Calculated properties

When the reaction Al(CH3)3(g) → Al(CH3)2* + CH3* (dissociative adsorption; Al(CH3)2 goes to the N atom and CH3 to the Ga atom) at two top atoms that face each other across a trough (bare Ga and bare N) on clean GaN (10-10) facet (surface cell area 1.32 nm²) is calculated with r2SCAN+rVV10, the transition-state interatomic distance of the Al–N bond made in the reaction is 1.97 Å, the transition-state interatomic distance of the C–Ga bond made in the reaction is 2.30 Å, the R(Al-C) in the transition-state geometry, bond broken is 2.10 Å and the lower-bound estimate of the transition structure's imaginary frequency is 266 cm⁻¹.